First-principles data

reaction Be(OH)$_2$(g) + e⁻ → Be(OH)⁺(g) + OH(g) + 2e⁻ by ωB97M-V//ωB97X-D3(BJ) (remark: not checked against measurements) => thermodynamic threshold energy at 0 K 14.03 eV
SiF$_2$N(CH$_3$)$_2$* → N(CH$_3$)$_2$* + SiF$_2$* on Ni/Si-terminated NiSi(111) by r²SCAN+rVV10//rev-vdW-DF2 (remark: the same calculation in rev-vdW-DF2 missed its lab check) => barrier height from the adsorbed reactant to the transition state 0.89 eV
H/Ge(001)-(2×1), H-covered everywhere but the reaction site, reaction Ge2H6(g) → GeH3* + GeH3* (dissociative adsorption; GeH3 goes to the Sn atom and GeH3 to the Ge atom) at the two atoms of one dimer (bare Ge and bare Sn), A = 2.56 nm² per surface cell by r²SCAN+rVV10 (remark: other bonds change too; the product isn't quite the equation's) => ΔZPE of reaction (separated reactants → product) -0.05 eV
NiCl2(10-14) with one added NiCl2 unit, reaction Ni(CO)* + 2 Cl* → NiCl2(CO)(g) at the added Ni atom (originally bonded to 4 Cl), 1.44 nm² cell by rev-vdW-DF2//r²SCAN+rVV10 (remark: not checked against measurements; another spin state is close in energy; its electronic state is in doubt) => ΔE$_{des}$ of the etch product 1.42 eV
adsorbed rhodium cluster of 5 atoms on clean TiC(100), lowest-lying isomer found, unreacted with the support by RPBE (remark: the same calculation in r2SCAN+rVV10 missed its lab check; a larger cell may hold a lower, longer shape; rests on an intact structure that is metastable against reacting with the surface) => energy gain per atom on clustering of isolated adatoms (positive if clustering is favourable) 0.57 eV, energy required to detach a single atom from the cluster onto the bare surface as an isolated adatom 0.75 eV, per-atom energy with the bulk metal as zero 0.77 eV, E$_b$/n relative to isolated gas-phase atoms (positive = bound) 4.21 eV, ΔE of fission into supported clusters of size 3 and 2 0.76 eV
aqueous half-reaction [Cu(CHN4)(H2O)4]⁺ + e⁻ ⇌ [Cu(CHN4)(H2O)2] + 2 H2O, ligand, in any protonation state: tetrazolate by ωB97M-V/C-PCM//B3LYP-D4 with no outer waters and a literature proton hydration energy (remark: the same calculation in ωB97M-V/SMD missed its lab check; a structure keeps a stray imaginary mode) => E° vs SHE 0.85 V
Al2Sc (Fd-3m), interstitial O by r²SCAN + defect scattering theory (remark: not checked against measurements) => dilute-limit defect resistivity per at.% 25.0 μΩ cm per at.%
a-In–Ga–Zn–O with cation ratio In:Ga:Zn = 3:2:1, O atom (bonded to 3 In; to 3 In and 1 Zn without the defect; 3.59 Å from the defect) at interstitial H (charge -1; as a hydroxyl; nearest metals Zn at 2.3 Å, Ga at 2.5 Å, In at 2.7 Å, In at 2.7 Å and In at 2.7 Å) by HSE06 on r²SCAN geometries (remark: such values missed their lab check; a learned potential made the glass; it may ionize in a larger cell; metals trap two of the electrons, and in HSE06 such forms are almost never as stable as charge +1; includes a lasting rearrangement of the glass) => C_Q(¹⁷O) 4.49 MHz
one Ne atom on free-standing monolayer h-BN with a ten-atom hole (two fused rings) whose 8 rim atoms each carry one H, the relaxed defect's two sides differ, and one is called the upper by rev-vdW-DF2 on r²SCAN+rVV10 geometries (remark: r2SCAN+rVV10 missed its lab check on the few such cases measured) => adsorption energy (in its physisorption well on the upper side, negative if bound) -0.040 eV
reactant complex (RC) for MoCl$_5$ + CH$_3$CH(CH$_3$)OH → Mo(CH$_3$CH(CH$_3$)O)Cl$_4$ + HCl (protolysis, gas phase), S = 1/2 by ωB97M-V//ωB97X-D3(BJ) (remark: not checked against measurements) => enthalpy relative to the separated reactants at 298 K -78.6 kJ mol⁻¹
gas-phase electron-impact dissociative ionization Mo(CO)2(N2) + e⁻ → N2⁺ + Mo(CO)2 + 2e⁻ by ωB97M-V//ωB97X-D3(BJ) (remark: not checked against measurements; a ground state's spin is unsure) => thermodynamic threshold energy at 0 K 17.08 eV
surface reaction CHOH_ads → CH_ads + OH_ads over W(110) by RPBE//rev-vdW-DF2 (remark: not checked against measurements) => Δ$_r$E for separately adsorbed species -2.12 eV
the reaction SiHCl2* → SiCl2* + H* on Si-terminated Mo5Si3(110) by RPBE//rev-vdW-DF2 (remark: not checked against measurements) => Δ$_r$E for separately adsorbed species -0.09 eV
a-In–Ga–Zn–O with cation ratio In:Ga:Zn = 1:1:4, metal with a share of the trapped electrons at an O vacancy (charge 0) by HSE06 on r²SCAN geometries (remark: such values missed their lab check, which had only other elements; a learned potential made the glass; some sites may ionize in a larger cell) => mean absolute nuclear quadrupole coupling constant C_Q of indium-115 across 6 sites where that atom is indium 237 MHz, ¹¹⁵In nuclear quadrupole coupling constant C_Q (absolute value, minimum over 6 indium sites) 115 MHz, ¹¹⁵In nuclear quadrupole coupling constant C_Q (absolute value, maximum over 6 indium sites) 385 MHz, 1σ scatter of absolute ¹¹⁵In C_Q values over 6 sites occupied by In 100 MHz
a-In–Ga–Zn–O with cation ratio In:Ga:Zn = 5:1:3, O atom (bonded to 1 In, 2 Ga and 1 Zn; 2.63 Å from the defect) at an O vacancy holding one H (charge +1; as H on metal; the missing O was bonded to 3 In and 1 Zn; nearest metals Zn at 1.8 Å, In at 2.2 Å, In at 2.3 Å, In at 2.5 Å and In at 3.6 Å) by LAK on r²SCAN geometries (remark: such values missed their lab check; a learned potential made the glass) => C_Q(¹⁷O) 2.59 MHz
gas-phase reaction Pt(MeCp)(CH3)3 → Pt(MeCp)(CH3)2 + CH3 by r²SCAN-D4//PBE0-D3(BJ) (remark: not checked against measurements) => Δ$_r$H(298 K) 201.3 kJ mol⁻¹
Cl atom adsorbed on the Si-terminated (112) surface of tetragonal MoSi$_2$ by rev-vdW-DF2 (remark: this method missed its lab check on binding energies) => Gibbs free energy change on adsorption (harmonic) at 200 °C and 10 Pa -2.80 eV, Gibbs free energy change on adsorption (harmonic) at 300 °C and 10 Pa -2.60 eV, Gibbs free energy change on adsorption (harmonic) at 400 °C and 10 Pa -2.40 eV
amorphous InGaZnO$_4$ (a-InGaZnO$_4$), Ga atom (neighbours O at 1.82, 1.86 and 1.90 Å; H at 1.60 Å; nearest metal In at 3.17 Å; 1.6 Å from the defect) at an O vacancy holding one H (charge 0; as H on metal; the missing O was bonded to 1 In, 1 Ga and 1 Zn; nearest metals Ga at 1.8 Å, In at 2.0 Å, Zn at 2.5 Å, Zn at 2.8 Å and Ga at 3.6 Å) by r²SCAN (remark: a learned potential made the glass; it may ionize in a larger cell; this form is never the stable one in HSE06) => s-orbital spin population in the atom's PAW sphere -0.004 electrons, atomic p spin population (PAW sphere) 0.002 electrons, n$_d$↑ − n$_d$↓ in the atom's PAW sphere 0.010 electrons
Ru(0001) (clean surface), reaction Hf(NEtMe)4 → C12H31HfN4* + H* (by C-H scission; Hf(NEtMe)4 = tetrakis(ethylmethylamido)hafnium) at a full inhibitor layer of acetic acid (bound by AcOH → C2H3O2* + ½ H2; 7.6 per nm²), less one molecule per cell,, in-plane cell area 1.57 nm², pressure of the gas 10 Pa by transition-state theory on rev-vdW-DF2//r²SCAN+rVV10 (remark: not checked against measurements; with estimated vibrations) => Arrhenius activation energy of the reaction from the adsorbed state at 250 °C 1.07 eV, log10 of the first-order rate constant for reaction of the adsorbed species, in s⁻¹, at 250 °C -0.5, base-10 logarithm of the reverse rate coefficient in s⁻¹ at 250 °C 12.1, log10 of the reaction probability per surface collision at 250 °C -16.3
(Be, Ti)-codoped w-AlN with Be on 12.5% and Ti on 12.5% of cation sites, stress-free, Al$_{36}$Be$_6$Ti$_6$N$_{48}$ SQS supercell, one configuration by r²SCAN (remark: the same calculation in r2SCAN+rVV10 missed its lab check) => ε∞ (E ⊥ c) 4.83, high-frequency relative permittivity ε$_∞$ along c 5.17
Fd-3m Ge_(1−x)Ga_x with x = 0.781% (3.4×10²⁰ substitutional Ga atoms per cm³), neutral dopants on a regular lattice, r2SCAN cell of the dopant-free crystal, SOC off, L valley used for the CBM by LAK on r²SCAN geometries (remark: the same calculation in HSE06 missed its lab check) => blue shift of the absorption edge 0.377 eV, optical effective mass of holes m*$_{opt}$ 0.281 m_0, bare free-carrier plasmon energy 1.29 eV
rutile-type TiO$_2$ with 2 substitutional Ga on the Ti sublattice and 1 vacancy on the O sublattice per 12-formula-unit cell, lowest arrangement found, stress-free, space group Pmm2, the ideal rutile cell's axes a ≤ b, single domain at 0 K and fixed strain by LDA (remark: the same calculation in r2SCAN+rVV10 missed its lab check; functionals disagree over twofold along one direction; the cell is polar, so this may be a frozen ferroelectric's response; undoped rutile TiO2 comes out much too soft) => smallest eigenvalue of the static dielectric tensor 73.5, intermediate principal static relative permittivity 122, max. principal static k-value 366
gaseous NiH(dmap), name: (1-dimethylamino-2-propoxo)hydridonickel by ωB97X-D3(BJ) => Hirshfeld charge on Ni 0.26 e, Hirshfeld net atomic charge of the lone H substituent at the central Ni -0.19 e, Hirshfeld charge on the 1-dimethylamino-2-propoxo ligand -0.07 e, Hirshfeld spin population on the Ni atom 1.71, spin population (Hirshfeld) of the terminal hydrogen attached to the central nickel 0.04, Hirshfeld spin population on the 1-dimethylamino-2-propoxo ligand 0.25
aqueous 1:1 reaction of [In(H$_2$O)$_6$]³⁺ with the C$_4$H$_4$O$_4$²⁻ anion yielding [In(C$_4$H$_5$O$_4$)(OH)(H$_2$O)$_4$]⁺ plus H$_2$O, ligand, in any protonation state: succinate by r²SCAN-D4/SMD//B3LYP-D4 with no outer waters (remark: the same calculation in ωB97M-V/SMD missed its lab check; the method's mean absolute error on like measurements is 8.8 log units) => log K for binding at 25 °C 21.6
gas-phase dissociation MoO(Me-amd)2⁺ → Mo(Me-amd)2⁺ + O, Me-amd: N,N'-dimethylacetamidinato by ωB97M-V//ωB97X-D3(BJ) (remark: not checked against measurements) => energy of dissociation at 0 K 6.64 eV
β-ZrF$_4$(100) with one added ZrF$_4$ unit, reaction Zr* + 4 F* + Sn(acac)2(g) → ZrF3(acac)(g) + SnF(acac)(g) at the added Zr atom (originally bonded to 6 F), surface area of 1.54 nm² per cell by r²SCAN+rVV10 (remark: this method missed its lab check on which materials etch) => net reaction energy per atom removed 1.58 eV
the gas-phase reaction La(NEt2)3 → LaH(NEt2)2 + EtN=CHMe by ωB97M(2)//PBE0-D3(BJ) (remark: not checked against measurements) => ΔH$_{rxn}$ at 298 K 177.9 kJ mol⁻¹
bare cubic TaN(100), distorted, surface Ta atom (bonded to H and 5 N; 0.5 Å below the adsorbate-free surface's top heavy atom) beside reacted H2S (split into SH (on Ta) and H (on Ta)), coverage 0.65 per nm² by PBEsol ΔSCF on r²SCAN+rVV10 geometries (remark: its lab check passed, but had no case like this; the thin slab distorts; the surface is metastable, as it has a lower form; the slab is probably too thin, so it may be 0.4 eV off; other products may be lower) => Ta 4f7/2 relative binding energy (substrate line set to zero) -0.29 eV
the reaction CH3N(CH3)CH2C(CH2)O* + O* → CH3N(CH3)CHC(CH2)O* + OH* on Cu(111) by rev-vdW-DF2 => stretched C-H bond length in the TS geometry (bond breaking) 1.43 angstrom, H-O bond length in the transition state (forming bond) 1.19 angstrom, transition-state imaginary-mode wavenumber with immobile slab atoms, sign dropped 1253 cm-1, net Bader charge of the adsorbate at the transition state -1.34 e, ZPE correction to E$_a$,fwd -0.18 eV
O-vacancy defect near the interface of an amorphous SiO$_2$ film on amorphous InGaZnO$_4$ (model #2), 5.4 Å into the amorphous SiO2 from interface 1, total charge +1, reaction: Si-H-Si → Si-Si + H on a nearby anion by r²SCAN + transition-state theory with a kT/h prefactor (remark: one path at one site in one model; the products have a lower arrangement; not checked against measurements) => log10 of the backward rate constant in s⁻¹, including ZPE correction, at 125 °C -5.8, log10 of the backward rate constant in s⁻¹, including ZPE correction, at 400 °C 2.1
B3 aluminium arsenide, H in an interstitial position, charge -1, C2v symmetry, local vibrational mode: the 3rd highest of 4, a bend or wag of H across its bonds to Al and Al by PBEsol at r²SCAN's lattice (remark: the cell may be too small) => vibrational wavenumber in the harmonic approximation using a cell with 64 sites and a single k point 747 cm-1
Ge(100)-(2×1) with coadsorbed OH and H (one pair per dimer, all OH along one edge of the dimer row), band of the O-H stretch of hydrogen-bonded OH bonded to Ge (one mode per cell) at the reacting site after the step O-H* + Hf(NMe2)4 → O-Hf(NMe2)3* + HNMe2, in-plane cell area of 1.3 nm² by r²SCAN+rVV10 (remark: the product may have lower forms) => mean length of the bonds involved in the stretch 0.994 angstrom, Cartesian spring constant between the bonded atoms along the internuclear axis 35.1 eV/Å², H···N H-bond distance 1.83 angstrom